{"formula": "Li2FeCoO4", "sg": "Imm2", "xc": "PBEsol", "average distance between Fe and its 6 nearest neighbours [Å]": 1.920}
{"formula": "iron(II,III) sulfide", "sg": "C2/m, #12", "xc": "r2SCAN", "average distance between Fe and its 6 nearest neighbours [Å]": 2.312}